DFT results

Calculations on Ti substituting for Cd in CdIn2O4 (space group I41/amd) (1 in 4) with GAM yield a substitution energy of -2.0 eV.
With PBEsol+D3(BJ), we obtain for the Ba2NF(10-10) surface (space group R-3m) (t_film = 10.2 Å) a work function of 1.9 eV.
Calculations on Br substituting for S in TaSnS2Se2 (space group P-3m1) (1 in 8) with DFT (PBEsol) yield a density of states within about 0.4 eV of the Fermi level of 0.407 states/eV per atom.
Calculations on Hg substituting for In (next to 1 As and 5 Sb) in In7As3Sb4 (space group C2/m) (1 in 21) with mBEEF yield a density of states within about 0.4 eV of the Fermi level of 0.506 states/eV per atom.
Calculations on Na5BrI4 (space group I4/mmm) with GAM yield a theoretical widest gap near the Fermi level of 3.582 eV and a theoretical gap between filled and empty levels of 3.582 eV.
Calculations on a neutral missing aluminum atom in Al2V5C3 (space group R-3m) (40-atom cell, μi = μi(pure element)) with r2SCAN meta-GGA yield a formation energy of 3.1 eV.
Calculations on the NbCs2SeCl5(100) surface (space group I4mm) (t_film = 3.6 Å) with r2SCAN meta-GGA yield a surface energy of 0.1 J/m2.
Calculations on In5Zn2Zr4 (space group P2/m) with HSE06 hybrid DFT yield a density of states within about 0.4 eV of the Fermi level of 0.292 states/eV per atom, a shear modulus (Hill average) of 62.69 GPa, a Young's modulus (Hill average) of 154.8 GPa and a Poisson's ratio (Hill average) of 0.235.
Calculations on a neutral antimony antisite on the gallium site (site 4 of 6) in AlGa6Sb7 (space group Cm) (supercell of 42 atoms) with HSE06 hybrid DFT (remark: doubtful) yield a net spin moment of the cell of 0.000 μB.
Calculations on gold incorporated on the copper sublattice in stannite copper cadmium tin sulfide (space group I-42m) (substitution level 1/8) with HSE06 hybrid DFT yield a theoretical widest gap near the Fermi level of 1.219 eV and a theoretical gap between filled and empty levels of 1.219 eV. Experimentally, undoped Cu2CdSnS4 (stannite, I-42m) has a band gap of 1.29 eV (direct).
Calculations on germanium monosulfide (space group Imma) with rev-vdW-DF2 yield a density of states within about 0.4 eV of the Fermi level of 0.092 states/eV per atom.
With DFT-LDA, we obtain for the GaPdY2(110) surface (space group P4/mmm) (t_film = 12.4 Å) a work function of 3.7 eV.
With optB88-vdW, we obtain for the RhLaMgGe2(100) surface (space group I-4m2) (t_film = 8.3 Å) a work function of 3.5 eV.
Calculations on a neutral Sn-on-Mg antisite in Mg3RuRh2Sn3 (space group P-62m) (27-atom cell) with DFT (PBEsol) yield a density of states within about 0.4 eV of the Fermi level of 0.446 states/eV per atom.
Calculations on Mg2GeSe4 (space group Fd-3m) with r2SCAN meta-GGA yield a formation energy of -0.9 eV/atom.
With r2SCAN meta-GGA, we obtain for AgInSeSO8 (space group Cm) a shear modulus (Hill average) of 19.91 GPa, a Young's modulus (Hill average) of 51.36 GPa, an energy of mixing from AgInSe2O8 and AgInS2O8 in the C2/m structure of 4.090 meV/atom, a longitudinal speed of sound in a polycrystal of 3.845 km/s, a transverse speed of sound in a polycrystal of 2.091 km/s and an elastic Debye temperature of 288.0 K.